## C2H4 on amorphous HfO2 with fluorine at 6.7 per nm², 0.84 intact molecules per nm²
RPBE-D3//r2SCAN+rVV10 results
remark: not checked against measurements; one small patch, and a learned potential made the glass; the surface is metastable, as it has a lower form
adsorption energy (negative if bound): -0.52 eV

## near-interface oxygen vacancy in a-La2O3/a-HfO2, interface 2, depth 0.4 Å into a-HfO2, CN(Hf) = 3, CN(La) = 1, Fermi energy at the a-La2O3 VBM, molecular O2 as reference
r2SCAN meta-GGA results
remark: one site in one model; not converged with the cell's size; a lower structure may be missing; not checked against measurements
formation energy (charge +2): 0.82 eV